First-principles data

Task: estimate the DFT (r2SCAN) result for a dilute Sn solute in MoGe2 (Pnma).
Answer: heat of solution of tin on the germanium sublattice 0.47 eV, solution energy of Sn on the Ge site at saturation 0.47 eV and volume change per Sn atom substituting for Ge 6.6 Å^3